an unsupported (101) nanosheet comprising 6 cationic layers of t-Hf0.5Zr0.5O2 (P42/nmc) (bare 1×2 slab, Hf and Zr on alternating cation planes, indices based on a 3.6 × 3.6 × 5.2 Å unit cell) was studied in r2SCAN+rVV10 (remark: not checked against measurements), where its mean cation–O bond length for 2-coordinate O on the lower-vacuum-level side equals 2.03 Å, its average QTAIM atomic charge of O coordinated to 2 cations at the surface with the lower vacuum level equals -1.27 e, its mean cation–O bond length for 3-coordinate O on the lower-vacuum-level side equals 2.19 Å, its average QTAIM atomic charge of O coordinated to 3 cations at the surface with the lower vacuum level equals -1.34 e, its mean cation–O bond length for 4-coordinate O on the lower-vacuum-level side equals 2.20 Å and its average QTAIM atomic charge of O coordinated to 4 cations at the surface with the lower vacuum level equals -1.34 e.